Task: estimate the HSE06 result for ordered NiI₀.₅Br₁.₅ (P3̄m1, No. 164).
Answer: theoretical energy gap 2.74 eV

Q: What does r2SCAN give for La₂Nb₃O₈S₂ (Pnnm, No. 58)?
A: The energy above the convex hull is 0.0 meV/atom, the cohesive energy is 6.72 eV per atom and the mass density is 5.54 g/cm^3.

Q: What does r2SCAN give for BaAu4In6 (P-6m2)?
A: The interband imaginary permittivity ε″ at 0.5 eV is 183, the interband imaginary permittivity ε″ at 0.75 eV is 88, the interband imaginary permittivity ε″ at 1 eV is 59, the interband imaginary permittivity ε″ at 1.25 eV is 43, the interband imaginary permittivity ε″ at 1.5 eV is 27 and the interband imaginary permittivity ε″ at 2 eV is 19.

Task: estimate the r2SCAN result for RbIrCdH₆ (P312, No. 149).
Answer: bulk modulus B0 34 GPa